First-principles data

Compound & System & Method & Remark & Thermochemical onset at 0 K [eV] \\
\hline
gas-phase dissociative ionization e⁻ + V(NtBu)F3 → VF3 + NtBu⁺ (rearranged) + 2 e⁻ & - & PBE0-D3(BJ)//ωB97X-D3(BJ) & not checked against measurements; the double hybrid and the other functionals disagree & 9.43 \\
the gas-phase dissociative ionization e⁻ + Si(NEtMe)(OMe)2 → Si(NEtMe)(OMe)⁺ + OCH3 + 2 e⁻ & - & CCSD(T)//ωB97X-D3(BJ) & not checked against measurements & 10.75 \\
the gas-phase dissociative electron attachment e⁻ + NbCl5(SMe2) → NbCl4(SMe2)⁻ + Cl & - & ωB97M-V//ωB97X-D3(BJ) & not checked against measurements; far from the other functionals & 0.22 \\
gas-phase dissociative ionization e⁻ + ZnMePh → ZnMe⁺ + Ph + 2 e⁻ & - & CCSD(T)//ωB97X-D3(BJ) & not checked against measurements & 11.00 \\
the gas-phase dissociative ionization e⁻ + Mg(EtCp)(NH2) → Mg(NH2) + EtCp⁺ + 2 e⁻ & - & PBE0-D3(BJ)//ωB97X-D3(BJ) & not checked against measurements; a ground state's spin is unsure & 11.18 \\
gas-phase dissociative electron attachment e⁻ + Te(NH2)(OtBu) → Te(OtBu) + NH2⁻ & - & PBE0-D3(BJ)//ωB97X-D3(BJ) & not checked against measurements & 1.81 \\
gas-phase ion-pair formation e⁻ + ScH(iPr)2 → Sc(iPr)2⁺ (rearranged) + H⁻ + e⁻ & - & ωB97M-V//ωB97X-D3(BJ) & not checked against measurements & 7.29 \\
gas-phase dissociative ionization e⁻ + GaMe3(SMe2) → GaMe2(SMe2) + CH3⁺ + 2 e⁻ & - & CCSD(T)//ωB97X-D3(BJ) & not checked against measurements & 13.11 \\
gas-phase dissociative electron attachment e⁻ + BMe2Ph → BMe2 + Ph⁻ & - & ωB97M-V//ωB97X-D3(BJ) & not checked against measurements & 3.92 \\
gas-phase dissociative ionization e⁻ + ZrH(vinyl)3 → ZrH(vinyl)2⁺ + C2H3 + 2 e⁻ & - & r2SCAN-D4//ωB97X-D3(BJ) & not checked against measurements & 9.44 \\
the gas-phase dissociative ionization e⁻ + Zr(NH2)2(NMe2) → Zr(NH2)2 + NMe2⁺ (rearranged) + 2 e⁻ & - & r2SCAN-D4//ωB97X-D3(BJ) & not checked against measurements; a ground state's spin is unsure & 9.88 \\
electron-impact ionization of the gaseous tetrahydrofuran adduct of YCl$_{3}$ yielding the THF cation, neutral YCl$_{3}$ and 2 electrons & thf: tetrahydrofuran & r2SCAN-D4//ωB97X-D3(BJ) & not checked against measurements & 10.47 \\
gas-phase ion-pair formation e⁻ + SiCl3(hfac) → SiCl3⁺ + hfac⁻ + e⁻ & hfac: hexafluoroacetylacetonato & ωB97M-V//ωB97X-D3(BJ) & not checked against measurements & 8.04 \\
gas-phase dissociative electron attachment e⁻ + YCl3(NMe3) → YCl2(NMe3)⁻ + Cl & - & B2GP-PLYP-D3(BJ)//ωB97X-D3(BJ) & not checked against measurements & 5.26 \\
gas-phase ion-pair formation e⁻ + ScH(OiPr)2 → Sc(OiPr)2⁺ + H⁻ + e⁻ & - & r2SCAN-D4//ωB97X-D3(BJ) & not checked against measurements & 7.70 \\
gas-phase dissociative ionization e⁻ + Zr(OMe)4(OMe2) → Zr(OMe)4⁺ + Me2O + 2 e⁻ & - & B2GP-PLYP-D3(BJ)//ωB97X-D3(BJ) & not checked against measurements & 9.51 \\
gas-phase dissociative electron attachment e⁻ + ZrPh(OMe)3 → ZrPh(OMe)2 + OCH3⁻ & - & B2GP-PLYP-D3(BJ)//ωB97X-D3(BJ) & not checked against measurements & 3.66 \\
dissociative ionization of gas-phase BCl$_{2}$(Me-amd) with the charge on the BCl$_{2}$ fragment, e⁻ + BCl$_{2}$(Me-amd) → BCl$_{2}$⁺ + Me-amd + 2 e⁻ & Me-amd: N,N'-dimethylacetamidinato & CCSD(T)//ωB97X-D3(BJ) & not checked against measurements & 12.69 \\
gas-phase dissociative electron attachment e⁻ + MgCpCl → MgCl⁻ + Cp & - & ωB97M-V//ωB97X-D3(BJ) & not checked against measurements & 2.01 \\
gas-phase dissociative electron attachment e⁻ + Ge(MeCp)2 → Ge(MeCp)⁻ (rearranged) + MeCp & - & B2GP-PLYP-D3(BJ)//ωB97X-D3(BJ) & not checked against measurements & 2.29 \\
gas-phase ion-pair formation e⁻ + Zr(NMe2) → Zr⁻ + NMe2⁺ (rearranged) + e⁻ & - & CCSD(T)//ωB97X-D3(BJ) & not checked against measurements; a ground state's spin is unsure; an atom's spin-orbit lowering may be too small & 9.05 \\
gas-phase dissociative ionization e⁻ + AsCl$_{2}$(hmds) → AsCl$_{2}$⁺ + hmds + 2 e⁻ & hmds: bis(trimethylsilyl)amido & r2SCAN-D4//ωB97X-D3(BJ) & not checked against measurements & 11.60 \\
the gas-phase dissociative electron attachment e⁻ + PtMe3(NH2) → PtMe3⁻ + NH2 & - & B2GP-PLYP-D3(BJ)//ωB97X-D3(BJ) & not checked against measurements & 0.67 \\
the gas-phase dissociative ionization e⁻ + Mo(C2H4)(CO)3 → Mo(CO)3⁺ + C2H4 + 2 e⁻ & - & CCSD(T)//ωB97X-D3(BJ) & not checked against measurements & 9.34 \\